First-principles data

PBEsol gives alpha-quartz SiO2 (space group P3221) (+1.5% shear strain between [0001] and [11-20]) an energy relative to the unstrained structure of 0.473 meV per atom and a shear stress of 0.796 GPa.
PBEsol predicts that Ta4NbMo (space group Amm2) has an electronic DOS in a window of about ±0.2 eV centered on the Fermi energy of 1.147 states/eV per atom.
LDA gives ordered Al0.875In0.125P (space group P-3m1, no. 164) an electronic DOS in a window of about ±0.4 eV centered on the Fermi energy of 0.220 states/eV per atom.
SevenNet-l3i5+D3(BJ) (machine-learned potential) gives sodium magnesium scandium iodide (NaMgScI6) (space group P312, no. 149) an E_form of -1.46 eV per atom.
rev-vdW-DF2 gives CSe (space group Pnma, no. 62) an electron effective mass of 1.20 m₀.
r²SCAN predicts that vanadium selenide (V5Se4) (space group I4/m, no. 87) ((001) in-plane biaxial strain of +1.5%) has an energy relative to the unstrained structure of 4.967 meV per atom and an average in-plane stress (σxx + σyy)/2 (tensile > 0) of 3.477 GPa.
HSE06 gives In2Sc3AlN6 (space group Pm) a calculated electronic band gap of 2.41 eV.
r²SCAN predicts that Fe2CrCSn (space group P4/mmm, no. 123) (remark: doubtful) has an elastic stiffness coefficient c44 of 19.25 GPa, an orbital magnetic moment of the most magnetic element of 0.005 μ_B, a polycrystalline Poisson's ratio ν (Hill average) of 0.323, a vL (polycrystal) of 5.128 km s⁻¹, a vt (polycrystal) of 2.624 km s⁻¹ and a Debye temperature (elastic) of 378.4 K.
LDA+SOC predicts that NbW3S7Se (space group P3m1) (at 1 GPa) has an electronic DOS in a window of about ±0.4 eV centered on the Fermi energy of 0.220 states/eV per atom.
HSE06 predicts that Cu2CdSnSeTe3 (space group Cm) has a calculated electronic band gap of 0.64 eV.
PBEsol predicts that thulium copper germanide (TmCuGe) (space group P63mc, no. 186) (+1.2% [11-20] uniaxial strain) has a total magnetic moment per atom of 0.52 μB per atom.
r²SCAN gives In3Ga4P6As (space group R3m, no. 160) ((0001) in-plane biaxial strain of +1%) an electron effective mass of 0.10 m₀.
OFR2 gives OsRuRh8 intermetallic (space group P2/m, no. 10) ((100) in-plane biaxial strain of -2%) (remark: doubtful: the average over energy may be far from the value at the Fermi level itself, and can even change the other way) an electronic DOS in a window of about ±0.2 eV centered on the Fermi energy of 1.134 states/eV per atom.
optPBE-vdW predicts that Ru4IrCu3Al8 (space group Amm2) has an E_form of -0.58 eV per atom.
r²SCAN predicts that Ca4Zn2As2BiSb (space group Cm) has a crystal density of 4.829 g cm⁻³, a mean nearest-neighbor separation of 2.766 Å, a cell parameter a of 16.09 Å, a b lattice parameter of 4.352 Å, a length of lattice vector c of 7.579 Å and an angle between the a and c axes of the conventional cell of 90.39 deg.
PBEsol predicts that Rb2LiCrH6 (space group P-3m1) has an isotropic shear modulus μ (Hill approximation) of 9.98 GPa, a Hill Young's modulus EH of 25.06 GPa, an elastic stiffness coefficient c11 of 37.12 GPa, an elastic stiffness coefficient c12 of 11.75 GPa, an elastic stiffness coefficient c13 of -0.95 GPa and an elastic stiffness coefficient c33 of 60.64 GPa.